First-principles data

crystal & space group & functional & remark & net magnetic moment μ [μ_B/atom] \\
\hline
Ba1 In2 Mg2 & I4/mmm & PBEsol & - & 0.00 \\
Br6 K1 V1 & C2/c & r2SCAN & - & 0.00 \\
Si1 Sn3 & F$\bar{4}$3m & r2SCAN & - & 0.00 \\
1T-calcium iodide & - & r2SCAN & - & 0.00 \\
TiTaAl6 & P4/mmm & r2SCAN & - & 0.00 \\
Li2 P2 Rh1 & P4/mbm & r2SCAN & - & 0.00 \\
Br2 K1 & C2/m & r2SCAN+rVV10 & - & 0.00 \\
Ba7Ga2(PO4)6 & R3 & r2SCAN & - & 0.00 \\
CsCo2TaSe6 & Cm & r2SCAN & - & 0.00 \\
Os1 Si1 Te1 & Pmn2$_1$ & r2SCAN & - & 0.00 \\
Ge1 O3 Ra1 & C2/c & r2SCAN+rVV10 & - & 0.00 \\
N1 O1 Sc2 & P4/mmm & r2SCAN & - & 0.00 \\
Na1 O2 Sc1 & I4$_1$/amd & r2SCAN & - & 0.00 \\
Hf1 O6 Pt2 & P$\bar{3}$1m & r2SCAN & - & 0.00 \\
Na1 Se1 Tl1 & Pnma & HSE06+D3 & - & 0.00 \\
Cu1 F5 Mg1 & C2/c & r2SCAN & - & 0.00 \\
Ba1 Ge2 Hg1 Se6 & P1 & r2SCAN & - & 0.00 \\
ThTc3C & Pm-3m & PBEsol & - & 0.00 \\
Li2 S2 Y1 & P6$_3$/mmc & r2SCAN+rVV10 & the magnetic order is undecided & 0.19 \\
K2Dy3O(BO3)3 & Cm & PBEsol & 4f moments left out & 0.00 \\
Ba1 Cd2 Pb2 & I4/mmm & PBEsol & - & 0.00 \\
ThCr2Si2-type ScCo$_2$Si$_2$ & - & r2SCAN+rVV10 & - & 0.00 \\
CsBrClF & Cm & r2SCAN & - & 0.00 \\
Li2CaGeO4 & I-42m & r2SCAN & - & 0.00 \\
Ho3 O6 Sc1 & R$\bar{3}$ & r2SCAN & 4f moments left out & 0.00 \\
Mg1 O2 Tl2 & R$\bar{3}$m & rev-vdW-DF2 & - & 0.00 \\
Br4 P1 S1 Zr4 & Pm & vdW-DF3-opt2 & - & 0.00 \\
Cd1 Si1 Te4 Tl2 & I$\bar{4}$2m & r2SCAN+rVV10 & - & 0.00 \\
Ga1 Ge6 Li1 Te2 & P3m1 & r2SCAN & - & 0.00 \\
Nb3 O10 Pb2 Rb1 & Pc & r2SCAN & - & 0.00 \\
Ge1 Sn1 Y1 & Cmcm & r2SCAN & - & 0.00 \\
Os1 Y3 & Pnma & r2SCAN & - & 0.00 \\